First-principles data

* Si substituting for Ga near the interface of Al2O3 on GaN(0001), 0.9 Å into the GaN from interface 1, the Ga face, (0001), of GaN against Al2O3: HISS (remark: one site in one model; shallow levels aren't counted) stable charge across the gap of GaN 1 e
* Si-on-Ga substitution near the Si3N4/polar GaN interfaces, 0.8 Å into the GaN from interface 1, the Ga face, (0001), of GaN against Si3N4: DFT (r2SCAN) (remark: one site in one model; shallow levels aren't counted) stable charge across the gap of GaN 1 e
* a Ga vacancy with added 3 H near the interface of pseudomorphic Al0.25Ga0.75N on GaN(0001), 4.2 Å into the Al0.25Ga0.75N from interface 1, the Ga face, (0001), of GaN against Al0.25Ga0.75N: TASK (remark: one site in one model; shallow levels aren't counted) stable charge across the gap of GaN 0.00 e